{"formula": "bare α-quartz SiO2(0001), closed by siloxane bridges", "case": "recoil ejection of O from the surface, kick 25° from the outward normal at a random open azimuth to the O atom, which has 2 O-Si bonds to the surface and is outermost, 1.44 nm² cell at 0 K", "xc": "r²SCAN molecular dynamics", "remark": "not checked against measurements", "outward kinetic energy left to the O once it has escaped (estimated after a recoil of 11.57 eV) [eV]": 0.64, "outward kinetic energy left to the O once it has escaped (estimated after a recoil of 14.27 eV) [eV]": 3.06}